formula, symmetry, system, functional, result
Au3Ag7Al, P3, "Al_Au[0] defect, 33-atom supercell", DFT (PBEsol), mean density of states in a window of roughly ±0.4 eV centred on EF 0.299 states/eV per atom
PdNiGe, P4/nmm, -, LAK, mean density of states in a window of roughly ±0.4 eV centred on EF 0.207 states/eV per atom
LiFePb2O6, R3, "Vac_O[0] defect (next to 1 Fe), 40-atom supercell", MS0, mean density of states in a window of roughly ±0.4 eV centred on EF 0.154 states/eV per atom; spin polarization around the Fermi energy -33.06 %; total magnetic moment per cell 8.05 μB; largest atomic spin magnetic moment 2.939 μB
Zr3Ti3NbN7, Cm, -, BEEF-vdW, mean density of states in a window of roughly ±0.4 eV centred on EF 0.409 states/eV per atom
Mg5Rh4Bi, P4/mmm, "Fe substituting for Rh (14-fold site), 1 in 16", r2SCAN meta-GGA, mean density of states in a window of roughly ±0.4 eV centred on EF 0.394 states/eV per atom; spin polarization around the Fermi energy -8.02 %; total magnetic moment per cell 4.183 μB; largest atomic spin magnetic moment 3.317 μB
TiPd5Si, P4/mmm, -, v2-sregTM, mean density of states in a window of roughly ±0.4 eV centred on EF 0.559 states/eV per atom
Ti4Co7Ge6, Im-3m, "Al_Ge defect, 1 out of 12", DFT (PBEsol), mean density of states in a window of roughly ±0.4 eV centred on EF 0.707 states/eV per atom
inverse Heusler Mn2CoGa, F-43m, "Cd_Mn defect (next to 4 Co and 4 Mn), 1 out of 16", r2SCAN meta-GGA, mean density of states in a window of roughly ±0.4 eV centred on EF 0.440 states/eV per atom; spin polarization around the Fermi energy -8.43 %; total magnetic moment per cell 62.14 μB; largest atomic spin magnetic moment 3.704 μB